DFT results

Formula & Space group & Functional & V/N [A^3/atom] \\
\hline
Ni$_{2}$Co$_{15}$Gd$_{2}$ & #166 & PBE+U & 12.8 \\